According to PBEsol, substitutional B on the Si sublattice at the Σ5 (310)/[001] STGB in fluorite NiSi2 (areal solute density 1/0.92 nm⁻²) (remark: not checked against measurements) has a segregation energy from a substitutional site in bulk NiSi2 (negative if bound) (most stable site) of -0.94 eV.